Calculations on phosphorus incorporated on the selenium sublattice (PSe) (site 3 of 4) in AsSe2 in C2/m, no. 12 (on 1 of 24 sublattice sites) with PET-OMAD-S+D3(BJ) (machine-learned potential) yield a ΔE_sub of 0.3 eV.